| compound | space group | system | method | remark | EA [eV] | lab value |
|---|---|---|---|---|---|---|
| Na₂TiF₆ | P321 | (10-10) slab, top layer F, then F, from the bulk band edges | DFT-HSE06 | - | 3.85 | - |
| Ba₃InP₃ | Pnma | (001) slab, top layer a half layer of Ba, then Ba, P, P, P, Ba, In, In, Ba, P, P, P, Ba, 2 Ba and Ba, from the bulk band edges | DFT-HSE06 | - | 1.31 | - |
| orthorhombic SrCuO₂ | - | (001) slab, top layer SrCuO₂, then SrCuO₂, from the bulk band edges | DFT-r2SCAN | - | 2.85 | - |
| Hf₂MoO₆ | P-1 | (010) slab, top layer Hf, then O, from the bulk band edges | DFT-HSE06 | - | 4.52 | - |
| DyAsTe | Pnma | (001) slab, top layer Dy, then Te, from the bulk band edges | DFT-r2SCAN | 4f levels left out | 4.10 | - |
| beta-BaB₄O₇ | - | (100) slab, top layer 2 O, then 2 B, from the bulk band edges | DFT-r2SCAN | - | -0.67 | - |
| Mg₂ZnO₃ | P-3m1 | (10-12) slab, top layer Mg₂ZnO₃, then Mg₂ZnO₃, from the bulk band edges | DFT-HSE06 | - | 1.06 | - |
| Na₃Y(CO₃)₃ | Ama2 | (010) slab, top layer O, then O and NaCO, from the bulk band edges | DFT-r2SCAN | - | 0.71 | - |
| Sr2CaSbN | P4/mmm | (110) surface, ending in half a plane of Sr over CaSbN, from the bulk band edges | r²SCAN+rVV10 | The ionisation energy lies outside the usual range, so it may be wrong | 1.14 | - |
| Y₆TeO₁₂ | R-3 | (11-20) slab, top layer Y, then O, from the bulk band edges | DFT-HSE06 | - | 0.52 | - |
| AgMg2AlSe4 | I-42m | (110) surface, ending in Se over 2 Mg, from the bulk band edges | r²SCAN+rVV10 | - | 3.76 | - |
| Cu₂GaAlTe₄ | I-42m | (103) slab, top layer a half layer of Cu, then Te and Al, from the bulk band edges | DFT-HSE06 | - | 4.04 | - |
| monoclinic PrSc₃(BO₃)₄ | - | (11-1) slab, top layer 3 O, then ScO, from the bulk band edges | DFT-HSE06 | 4f levels left out | 1.43 | - |
| Ge₂O₃ | R-3 | (0001) slab, top layer Ge, then 3 O, from the bulk band edges | DFT-HSE06 | - | 2.06 | - |
| KVP2S7 | C2 | (001) surface, ending in half a plane of K over S, from the bulk band edges | DFT-HSE06 | - | 3.20 | - |
| BaSe₂ | C2/c | (20-1) slab, top layer Se, then Ba, from the bulk band edges | DFT-HSE06 | - | 2.86 | - |
| RbH₂PO₃ | P2₁/c | (011) slab, top layer H, then H and O, from the bulk band edges | DFT-HSE06 | - | -0.53 | - |
| MgZnZrO₄ | Imma | (001) slab, top layer Zn, then 2 O, from the bulk band edges | DFT-HSE06 | - | 2.09 | - |
| thortveitite-type Mn₂V₂O₇ | - | (110) slab, top layer O, then O and Mn, from the bulk band edges | DFT-HSE06 | - | 4.51 | Mn2V2O7 (phase not stated): electron affinity = 3.9 eV (intrinsically n-doped film, UPS and optical gap) |
| Sn7GeO16 | Immm | (110) surface, ending in 4 O over 4 Sn, from the bulk band edges | DFT-r2SCAN | - | 6.62 | - |
| Na3AlS3 | P21/c | (001) surface, ending in S over Na, from the bulk band edges | DFT-HSE06 | - | 1.52 | - |
| Ba₃Zr₂Se₇ | I4/mmm | (101) slab, top layer a half layer of Ba, then Se, from the bulk band edges | r²SCAN+rVV10 | - | 3.94 | - |
| SrIn₂Se₄ | Fddd | (010) slab, top layer a half layer of Sr, then Se, In₂Se₂, Se, Sr and Se, from the bulk band edges | DFT-HSE06 | - | 2.46 | - |
| Ti₂Pd₂InBi | I-42d | (101) slab, top layer Pd, then TiBi, Pd and TiIn, from the bulk band edges | DFT-HSE06 | - | 3.70 | - |